Relaxed structures from a DFT study of an ordered monolayer of the carboxylic acid C9H18O2 (R-COOH → RCOO* + ½ H2, R = octyl) on bare Pd(111)

They can include metastable forms, forms that only their symmetry keeps from distorting, and reference structures, such as a clean host or a free molecule. Many lattices were held, and may come from another functional. Learned potentials proposed many of the starting structures, and made any amorphous part.

A slab (9 C, 17 H, 2 O and 12 Pd atoms), relaxed in rev-vdW-DF2 with the first 6 atoms held:
40
Lattice="-4.1264 2.3824 0 0 -4.7647 0 0 0 36" pbc="T T F"
Pd -2.751 -3.176 1
Pd 0 -3.176 1
Pd -1.375 -0.794 1
Pd -1.375 -3.97 3.246
Pd -2.751 -1.588 3.246
Pd 0 -1.588 3.246
Pd -1.37 -2.372 5.517
Pd -2.761 -0.015 5.517
Pd -0.012 0.003 5.481
Pd -2.779 -3.157 7.712
Pd -0.033 -3.158 7.802
Pd -1.403 -0.77 7.796
O 0 -3.442 9.881
O -1.144 -0.652 9.872
C -0.435 0.252 10.423
H -3.127 -2.829 11.778
C -0.007 -4.752 11.858
H -1.086 -1.829 12.107
H -3.986 -1.392 12.345
C -0.928 -0.892 12.668
H -1.923 -0.416 12.759
H -3.498 0.71 13.948
C -0.362 -1.187 14.055
H -1.454 -3.025 14.383
H -0.172 -0.237 14.591
C -1.262 -2.072 14.913
H -2.251 -1.587 15.026
H -3.823 -0.484 16.176
C -0.677 -2.365 16.294
H -1.796 0.584 16.671
H -0.463 -1.409 16.81
C -1.576 -3.222 17.18
H -2.553 -2.717 17.306
H -0.009 -4.031 18.425
C -0.972 -3.503 18.556
H -0.726 -2.544 19.044
H -2.134 -0.528 19.006
C -1.885 0.443 19.465
H -2.834 0.972 19.651
H -1.415 0.244 20.441

A slab (9 C, 17 H, 2 O and 12 Pd atoms), relaxed in rev-vdW-DF2 with the first 6 atoms held:
40
Lattice="-4.1264 2.3824 0 0 -4.7647 0 0 0 36" pbc="T T F"
Pd -2.751 -3.176 1
Pd 0 -3.176 1
Pd -1.375 -0.794 1
Pd -1.375 -3.97 3.246
Pd -2.751 -1.588 3.246
Pd 0 -1.588 3.246
Pd -1.373 -2.371 5.515
Pd -2.768 -0.015 5.516
Pd -0.012 0.004 5.484
Pd -2.761 1.594 7.714
Pd -0.007 -3.174 7.817
Pd -1.381 -0.79 7.78
O -1.249 -0.636 9.842
O -0.101 -3.429 9.921
C -0.63 0.305 10.446
H -2.519 -2.094 12.015
C -0.542 0.133 11.951
H -0.657 -0.944 12.147
H -1.426 0.628 12.395
H -3.35 -0.631 12.542
C -3.387 -1.734 12.598
C -3.297 -2.216 14.048
H -3.359 1.443 14.056
H -1.145 -2.128 14.237
H -0.06 -4.249 14.608
C -2.038 -1.796 14.8
H -1.978 -0.691 14.841
H -2.051 -3.473 16.161
C -1.987 -2.368 16.217
H -3.964 0.094 16.452
H -2.887 -2.046 16.773
C -0.743 -1.982 17.011
H -0.687 -0.88 17.093
H -0.748 -3.704 18.312
C -0.713 -2.603 18.408
H -2.686 -0.099 18.716
H -1.633 -2.319 18.951
C -3.619 0.18 19.23
H -3.592 1.27 19.393
H -3.618 -0.305 20.219

A slab (9 C, 17 H, 2 O and 12 Pd atoms), relaxed in rev-vdW-DF2 with the first 6 atoms held:
40
Lattice="-4.1264 2.3824 0 0 -4.7647 0 0 0 36" pbc="T T F"
Pd -2.751 -3.176 1
Pd 0 -3.176 1
Pd -1.375 -0.794 1
Pd -1.375 -3.97 3.246
Pd -2.751 -1.588 3.246
Pd 0 -1.588 3.246
Pd -4.107 -2.375 5.513
Pd -1.376 -2.408 5.51
Pd -2.747 -0.007 5.489
Pd -1.333 -0.822 7.706
Pd -4.063 -0.837 7.799
Pd -2.687 1.551 7.799
O -0.113 -2.844 9.851
O -3.027 1.466 9.877
C -3.917 0.675 10.342
H -0.95 -0.22 11.25
C -0.58 -1.221 11.545
H -1.444 -1.892 11.663
H -2.994 -2.91 12.679
H -2.908 -0.641 12.855
C -3.918 1.277 12.853
C -3.585 -0.06 13.507
H -0.386 -3.041 13.592
H -0.396 -0.509 13.558
H -2.036 0.71 14.81
C -2.965 0.115 14.894
H -1.967 -1.801 15.014
H -3.65 0.721 15.517
C -2.666 -1.192 15.618
H -3.598 -1.786 15.688
C -2.092 -0.994 17.021
H -1.157 -0.404 16.96
H -1.101 -2.905 17.16
H -2.794 -0.386 17.622
H -2.748 -2.896 17.789
C -1.815 -2.304 17.751
C -1.279 -2.109 19.168
H -0.333 -1.54 19.164
H -1.086 -3.074 19.665
H -1.997 -1.549 19.79

A slab (18 C, 34 H, 4 O and 28 Pd atoms), relaxed in rev-vdW-DF2 with the first 14 atoms held:
84
Lattice="-9.6282 2.3824 0 0 -4.7647 0 0 0 36" pbc="T T F"
Pd -5.502 -3.176 1
Pd -2.751 -3.176 1
Pd 0 -3.176 1
Pd -6.877 -0.794 1
Pd -4.126 -0.794 1
Pd -1.375 -0.794 1
Pd -8.253 1.589 1
Pd -1.375 -3.97 3.246
Pd -8.253 -1.588 3.246
Pd -5.502 -1.588 3.246
Pd -2.751 -1.588 3.246
Pd 0 -1.588 3.246
Pd -6.877 0.795 3.246
Pd -4.126 0.795 3.246
Pd -6.89 -2.359 5.528
Pd -4.129 -2.377 5.476
Pd -1.365 -2.382 5.476
Pd -8.244 0.012 5.497
Pd -5.49 -0.002 5.513
Pd -2.741 -0.01 5.481
Pd 0 -0.018 5.556
Pd -2.738 -3.189 7.684
Pd -5.479 -3.146 7.729
Pd -9.625 -0.768 7.736
Pd -6.874 -0.766 7.798
Pd -4.127 -0.766 7.77
Pd -1.352 -0.777 7.814
Pd -8.24 1.614 7.844
O -3.922 -1.024 9.844
O -1.655 -1.289 9.855
O -6.925 -0.539 9.861
O -8.09 1.42 9.934
C -2.827 -1.489 10.32
C -7.49 0.429 10.468
H -3.579 -3.261 11.141
H -1.079 -3.426 11.391
C -2.981 -2.405 11.517
H -6.183 -1.359 12.014
C -7.471 0.365 11.988
C -1.687 -2.9 12.151
H -3.627 -1.897 12.254
H -8.417 -0.136 12.275
H -5.348 0.152 12.366
H -7.53 1.395 12.379
H -1.087 -2.036 12.49
C -6.282 -0.408 12.565
H -2.551 0.058 12.962
C -1.981 -3.83 13.327
H -0.059 -0.062 13.354
H -2.649 -3.316 14.046
H -5.191 -2.46 14.012
C -0.734 -4.308 14.064
C -6.422 -0.685 14.062
H -7.381 -1.209 14.246
H -0.171 -3.429 14.436
H -4.319 -0.996 14.495
C -5.279 -1.537 14.619
H -6.482 0.267 14.626
H -1.599 -1.358 14.864
C -1.06 -0.466 15.238
H -8.752 0.952 15.358
H -1.766 0.05 15.918
H -4.25 1.05 15.998
C -9.461 1.473 16.032
C -5.459 -1.922 16.087
H -6.425 -2.449 16.208
H -8.924 -2.398 16.406
H -3.367 -2.276 16.525
C -4.334 -2.806 16.628
H -5.533 -1.005 16.704
H -0.703 -2.716 16.836
C -0.173 -1.821 17.212
H -7.842 -0.384 17.371
H -0.889 -1.3 17.876
H -3.281 -0.241 18.009
C -8.571 0.138 18.013
C -4.534 -3.222 18.086
H -5.493 1 18.178
H -8.062 1.016 18.447
H -2.435 -3.552 18.588
C -3.396 0.672 18.618
H -4.635 -2.316 18.712
H -8.834 -0.539 18.841
H -3.574 0.36 19.659

A slab (18 C, 34 H, 4 O and 28 Pd atoms), relaxed in rev-vdW-DF2 with the first 14 atoms held:
84
Lattice="-6.8773 2.3824 0 1.3755 -7.1471 0 0 0 36" pbc="T T F"
Pd -1.375 -5.558 1
Pd -5.502 -3.176 1
Pd -2.751 -3.176 1
Pd 0 -3.176 1
Pd -4.126 -0.794 1
Pd -1.375 -0.794 1
Pd -5.502 1.589 1
Pd 0 -6.353 3.246
Pd -4.126 -3.97 3.246
Pd -1.375 -3.97 3.246
Pd -5.502 -1.588 3.246
Pd -2.751 -1.588 3.246
Pd 0 -1.588 3.246
Pd -4.126 0.795 3.246
Pd -2.766 -4.779 5.525
Pd -0.003 -4.765 5.474
Pd -5.496 -4.747 5.532
Pd -4.123 -2.373 5.482
Pd -1.371 -2.377 5.482
Pd -5.488 0.02 5.512
Pd -2.737 -0.014 5.534
Pd -2.72 -3.181 7.735
Pd 0.003 -3.192 7.707
Pd -1.358 -5.538 7.761
Pd -5.478 -3.186 7.751
Pd -4.093 -0.78 7.774
Pd -1.362 -0.808 7.808
Pd -5.485 1.584 7.882
O -5.488 -2.823 9.802
O -4.225 -0.923 9.84
O -1.229 -0.888 9.884
O -5.829 1.561 10.01
C -4.955 -1.815 10.376
C -0.121 -0.812 10.516
H -0.474 -3.513 11.534
H -0.184 -5.242 11.657
C -5.274 -1.667 11.844
C -0.23 -0.702 12.037
C 0.109 -4.272 12.09
H -2.331 -0.201 12.134
H -4.938 -0.672 12.175
H -5.359 -4.459 12.297
H -2.001 -1.916 12.272
H -4.682 -2.415 12.403
H -6.38 0.977 12.479
C -1.639 -0.924 12.599
H -2.354 -3.83 13.291
H -1.952 -5.542 13.386
C -0.245 -4.232 13.568
C -1.713 -4.556 13.828
H 0.004 -3.242 13.995
H 0.393 -4.954 14.115
C -1.717 -0.827 14.13
H -3.835 -0.391 14.235
H -3.448 -2.107 14.315
H -1.392 0.178 14.458
H -1 -1.533 14.587
C -3.122 -1.113 14.675
H -4.174 -4.142 15.096
H -5.154 1.287 15.156
C -2.059 -4.555 15.312
C -3.521 -4.88 15.604
H -1.808 -3.569 15.746
H -1.409 -5.281 15.836
C -3.262 -1.079 16.2
H -5.386 -0.649 16.229
H -5.001 -2.366 16.267
H -2.954 -0.089 16.586
H -2.565 -1.805 16.657
C -4.688 -1.385 16.671
H 0.91 -6.851 16.931
H -0.084 -1.433 16.979
C -3.839 -4.901 17.098
C -6.678 1.931 17.392
H -3.568 -3.925 17.538
H -4.562 1.504 17.594
H -0.125 -3.351 18.23
C -4.859 -1.392 18.191
H 0.27 -5.082 18.272
H -0.011 -0.469 18.474
C 0.587 -4.09 18.631
H -4.164 -2.128 18.634
H -4.554 -0.411 18.6
H 0.489 -4.086 19.727

A slab (18 C, 34 H, 4 O and 28 Pd atoms), relaxed in rev-vdW-DF2 with the first 14 atoms held:
84
Lattice="-9.6282 2.3824 0 0 -4.7647 0 0 0 36" pbc="T T F"
Pd -5.502 -3.176 1
Pd -2.751 -3.176 1
Pd 0 -3.176 1
Pd -6.877 -0.794 1
Pd -4.126 -0.794 1
Pd -1.375 -0.794 1
Pd -8.253 1.589 1
Pd -1.375 -3.97 3.246
Pd -8.253 -1.588 3.246
Pd -5.502 -1.588 3.246
Pd -2.751 -1.588 3.246
Pd 0 -1.588 3.246
Pd -6.877 0.795 3.246
Pd -4.126 0.795 3.246
Pd -6.88 -2.392 5.466
Pd -4.123 -2.374 5.488
Pd -1.351 -2.381 5.538
Pd -8.252 0.003 5.508
Pd -5.498 -0.019 5.527
Pd -2.749 0.001 5.489
Pd -0.014 -0.003 5.505
Pd -5.493 -3.174 7.738
Pd -2.783 -3.168 7.723
Pd -6.82 -0.803 7.743
Pd -8.234 1.509 7.725
Pd -0.065 -3.162 7.791
Pd -4.129 -0.78 7.807
Pd -1.399 -0.776 7.81
O -8.277 -1.684 9.231
O -3.946 -0.846 9.884
O -1.664 -0.755 9.902
C -2.801 -0.874 10.464
H -7.153 1.145 10.468
C -8.091 -1.698 10.579
H -6.067 -2.261 10.805
C -7.059 -2.693 11.062
O -8.696 -0.916 11.297
H -1.005 -2.231 11.893
C -2.845 -1.094 11.961
H -3.645 -1.837 12.133
H -3.215 -0.159 12.421
H -5.985 -0.038 12.449
C -7.163 -2.988 12.557
C -1.53 -1.558 12.588
H -0.86 -0.691 12.736
H -8.129 1.281 12.752
H -5.058 -3.363 12.895
H -7.172 -2.037 13.12
C -6.026 0.887 13.057
H -2.427 -3.159 13.717
C -1.775 -2.282 13.911
H -9.509 -0.943 13.87
H -4.919 -1.246 14.473
C -6.164 0.524 14.537
C -0.497 -2.763 14.597
H -2.344 -1.636 14.604
H -7.115 -0.022 14.689
H -4.055 0.233 14.919
H -9.521 0.496 14.901
C -5.005 -0.317 15.072
H -6.248 1.454 15.135
H -1.366 0.242 15.498
C -0.78 -3.639 15.819
H -8.497 -2.272 15.837
H -1.429 -3.088 16.528
H -3.89 -2.441 16.485
C -9.15 -1.724 16.547
C -5.141 -0.68 16.551
H -6.086 -1.235 16.708
H -3.029 -0.957 16.908
H -8.569 -0.843 16.878
C -3.971 -1.511 17.079
H -5.228 0.248 17.15
H -0.381 -1.124 17.419
H -7.495 1.171 17.813
C -9.444 2.148 17.754
H -0.485 -4.458 18.451
C -8.178 1.71 18.491
C -4.094 -1.856 18.562
H -5.009 -2.439 18.761
H -3.235 -2.451 18.913
H -7.631 -2.183 18.888
H -4.143 -0.942 19.178
H -8.407 1.042 19.337

A slab (9 C, 17 H, 2 O and 16 Pd atoms), relaxed in rev-vdW-DF2 with the first 8 atoms held:
44
Lattice="2.7509 4.7647 0 -2.7509 4.7647 0 0 0 36" pbc="T T F"
Pd 0 1.589 1
Pd -1.375 3.971 1
Pd 1.376 3.971 1
Pd 0 6.354 1
Pd 0 3.177 3.246
Pd -1.375 5.559 3.246
Pd 1.376 5.559 3.246
Pd 0 7.942 3.246
Pd -1.349 2.396 5.525
Pd -2.734 4.772 5.487
Pd 0.004 4.769 5.505
Pd -1.371 7.143 5.512
Pd 1.428 3.993 7.709
Pd 0.07 1.617 7.829
Pd -1.306 4.004 7.812
Pd 0.062 6.38 7.756
O -0.176 1.204 9.883
O -1.708 4.037 9.876
C -2.601 4.82 10.351
H 1.046 4.372 11.232
H -0.365 6.991 11.179
C 2.108 4.333 11.549
C -0.281 7.694 12.028
H 0.78 7.667 12.339
H 2.203 5.082 12.356
H 0.518 2.461 12.828
H -0.858 5.11 12.921
C -1.181 7.24 13.177
C -0.806 5.864 13.731
H 1.608 3.218 13.997
H 0.254 5.88 14.057
H 0.006 0.634 14.579
H -1.338 3.298 14.686
C -1.685 5.426 14.902
C -1.299 4.066 15.484
H -1.637 6.192 15.701
H -0.244 4.098 15.82
H -0.488 8.359 16.315
H 0.924 6.249 16.454
C 0.566 8.393 16.652
C 0.967 7.035 17.226
H -2.145 4.397 17.446
H -0.75 2.294 17.612
H 0.307 6.729 18.053

A slab (9 C, 17 H, 2 O and 16 Pd atoms), relaxed in rev-vdW-DF2 with the first 8 atoms held:
44
Lattice="-5.5019 0 0 0 -4.7647 0 0 0 36" pbc="T T F"
Pd -2.751 -3.176 1
Pd 0 -3.176 1
Pd -4.126 -0.794 1
Pd -1.375 -0.794 1
Pd -4.126 -3.97 3.246
Pd -1.375 -3.97 3.246
Pd -2.751 -1.588 3.246
Pd 0 -1.588 3.246
Pd -4.12 -2.383 5.485
Pd -1.379 -2.384 5.485
Pd -5.499 -0.013 5.489
Pd -2.751 -0.021 5.552
Pd -5.5 -3.176 7.695
Pd -2.75 -3.145 7.747
Pd -4.118 -0.767 7.82
Pd -1.382 -0.76 7.802
O -4.366 -1.096 9.887
O -1.146 -1.036 9.859
C -0.019 -1.328 10.385
H -1.894 -3.113 11.308
H -4.86 -2.921 11.599
C -0.049 -2.064 11.712
C -1.44 -2.536 12.136
H -2.098 -1.662 12.289
H -5.09 -1.413 12.479
H -3.272 -4.402 13.036
H -0.754 -4.282 13.213
C -1.392 -3.396 13.397
C -2.773 -3.859 13.863
H -3.406 -2.974 14.072
H -0.898 -2.836 14.217
H -4.625 -0.97 14.801
H -2.105 -0.879 14.887
C -2.72 -4.749 15.105
C -4.096 -0.423 15.606
H -4.714 -4.294 15.817
H -2.191 -4.213 15.917
H -0.472 -2.275 16.575
H -3.429 -2.201 16.641
C -4.038 -1.303 16.856
C -5.421 -1.723 17.354
H -0.527 -0.843 17.623
H -3.503 -0.759 17.657
H -5.356 -2.372 18.242

A slab (9 C, 17 H, 2 O and 16 Pd atoms), relaxed in rev-vdW-DF2 with the first 8 atoms held:
44
Lattice="-5.5019 0 0 0 -4.7647 0 0 0 36" pbc="T T F"
Pd -2.751 -3.176 1
Pd 0 -3.176 1
Pd -4.126 -0.794 1
Pd -1.375 -0.794 1
Pd -4.126 -3.97 3.246
Pd -1.375 -3.97 3.246
Pd -2.751 -1.588 3.246
Pd 0 -1.588 3.246
Pd -4.12 -2.38 5.54
Pd -1.388 -2.409 5.494
Pd -2.76 -0.01 5.493
Pd 0 -0.017 5.484
Pd -0.034 -3.196 7.738
Pd -1.39 -0.817 7.717
Pd -2.767 -3.2 7.812
Pd -4.162 -0.82 7.806
O -2.694 -3.525 9.888
O -4.103 -0.561 9.883
C -3.32 -4.488 10.447
H -1.964 -1.767 11.411
H -0.923 -0.371 11.722
C -3.05 -4.722 11.916
C -1.834 -0.891 12.073
H -2.873 -3.759 12.421
H -3.942 -0.43 12.357
H -0.581 -3.17 13.051
H -5.053 -1.804 13.472
C -1.671 -1.354 13.521
C -0.497 -2.31 13.742
H -2.606 -1.855 13.841
H -1.561 -0.478 14.187
H -4.744 -4.586 14.772
H -3.783 -3.179 15.233
C -0.412 -2.808 15.186
H -1.348 -3.343 15.438
C -4.72 -3.721 15.464
H -0.372 -1.939 15.87
H -3.38 -1.178 16.488
C -4.667 -4.228 16.906
H -2.512 -4.508 17.077
H -0.085 -0.037 17.123
C -3.439 -0.329 17.189
H -4.68 -3.363 17.596
H -3.454 -0.736 18.212
